DFT results

With PBE+D3(BJ), we obtain for BiLaOSe2(101) (space group P4/nmm, #129) (thickness t = 7.9 Å) a VBM depth below vacuum of 4.21 eV.